{"compound": "cubic LiPd7", "space_group": "Fm-3m, #225", "system": "neutral V_Pd (next to 2 Li and 10 Pd), 32-atom cell", "method": "r2SCAN", "average outward displacement of the defect's nearest neighbors [Å]": -0.045, "maximum host-atom displacement Δr_max [Å]": 0.054}
{"compound": "double perovskite Ba2NiMoO6", "system": "neutral V_Ba, 30-atom cell", "method": "PBE", "average outward displacement of the defect's nearest neighbors [Å]": 0.046, "maximum host-atom displacement Δr_max [Å]": 0.285}
{"compound": "rhombohedral HfTa3C4", "space_group": "R-3m, #166", "system": "neutral V_Hf, 32-atom cell", "method": "PBE", "average outward displacement of the defect's nearest neighbors [Å]": 0.056, "maximum host-atom displacement Δr_max [Å]": 0.074}
{"compound": "orthorhombic magnesium germanium nitride", "system": "neutral V_Mg, 32-atom cell", "method": "LDA", "average outward displacement of the defect's nearest neighbors [Å]": 0.169, "maximum host-atom displacement Δr_max [Å]": 0.249}
{"compound": "trigonal In3Al3P5As", "space_group": "P3m1, #156", "system": "neutral In_Al (site 3 of 3), 36-atom cell", "method": "PBEsol", "average outward displacement of the defect's nearest neighbors [Å]": 0.140, "maximum host-atom displacement Δr_max [Å]": 0.171}
{"compound": "cubic gallium antimonide", "system": "neutral V_Ga, 32-atom cell", "method": "r2SCAN", "average outward displacement of the defect's nearest neighbors [Å]": -0.333, "maximum host-atom displacement Δr_max [Å]": 0.333}
{"compound": "rhombohedral HfSiC2", "space_group": "R3m, #160", "system": "neutral V_C (next to 3 Hf and 1 Si), 28-atom cell", "method": "PBE", "average outward displacement of the defect's nearest neighbors [Å]": -0.017, "maximum host-atom displacement Δr_max [Å]": 0.219}
{"compound": "rhombohedral Ti8C5", "space_group": "R-3m, #166", "system": "neutral V_C (site 1 of 3), 26-atom cell", "method": "PBEsol", "average outward displacement of the defect's nearest neighbors [Å]": 0.056, "maximum host-atom displacement Δr_max [Å]": 0.059}